Computed values

r2SCAN+rVV10 gives the tetragonal P42/nmc phase of ZrO2 with Y (3.12% of cation sites) and Gd (3.12% of cation sites), charge-balanced by vacancies on 1.56% of the O sublattice (fully relaxed Zr30YGdO63 supercell, one special quasi-random structure) (remark: not checked against measurements) a shortest edge of the pseudocubic cell of 5.100 Å, a middle edge of the pseudocubic cell of 5.107 Å and a longest edge of the pseudocubic cell of 5.184 Å.